First-principles data

O adatom on clean Ir(111), coverage of 0.98 nm⁻² by r²SCAN+rVV10 => shortest O_ads–Ir_surf bond distance 2.03 Å